[HSE06-D3(BJ)//r2SCAN+rVV10] silicon (100) surface in the 2×1 reconstruction with one hydrogen atom at each end of every dimer, etch step (*Si)2(*SiH)SiF + HF(g) → (*Si)2SiF2 + *SiH2 (HF breaking the Si-Si dimer bond; biaxially strained by +2%), 1.23 nm² cell (remark: not checked against measurements): E_ads = E(surface + reactant) − E(surface) − E(reactant) = -0.34 eV, ΔE (separated reactants → product) = -1.44 eV
[RPBE//r2SCAN+rVV10] OH-terminated α-cristobalite SiO2(101), 4.9 single SiOH/nm², reaction O-SiMe3* + HfCl4 → O-HfCl3* + SiMe3Cl (inhibitor's displacement; following O-H* + SiMe3(NMe2) → O-SiMe3* + HNMe2; the grafted Si is bonded to one O of the surface), 1.63 nm² cell (remark: not checked against measurements): adsorption energy before reaction, E(adsorbed) − E(separated) = 0.15 eV, reaction energy from separated reactants to separated products = 0.01 eV, reaction energy from separated reactants to separated products, best site found = -0.03 eV, product-complex energy relative to the separated reactants (products adsorbed, not yet desorbed) = 0.80 eV, ΔE_des of the gaseous product = -0.79 eV